Simulation summary

According to DFT (PBEsol), rhombohedral AuAlS2 (R-3m) has a bulk modulus K of 86 GPa.

According to HISS, the tetragonal MgLa2Zn (110) surface (P4/mmm) (10.7 Å slab) has a mean density of states in a window of roughly ±0.2 eV centred on EF of 0.581 states/eV per atom.

According to r2SCAN meta-GGA, a platinum dopant on a silver site in triclinic Pd5Au4Ag2 (P-1) (1 out of 6) has a substitutional energy of 0.42 eV.

At the rVV10 level, a neutral aluminum vacancy defect (site 3 of 4) in rhombohedral BaCa3Al8 (R3m) (48-atom supercell) shows a mean density of states in a window of roughly ±0.4 eV centred on EF of 0.517 states/eV per atom.